First-principles data

| crystal | space group | case | functional | theoretical band gap [eV] |
|---|---|---|---|---|
| ZnCdAsI | R3m, No. 160 | - | HSE06 | 0.52 |
| ordered GeS1.5Se0.5 | P3m1, No. 156 | at the lattice parameters of Pt2S3Se | r²SCAN | 0.00 |
| ScGaN2 | R-3m | - | LDA | 1.31 |
| MoTi2Hf3N6 | Pm, No. 6 | - | GGA-PBEsol | 0.00 |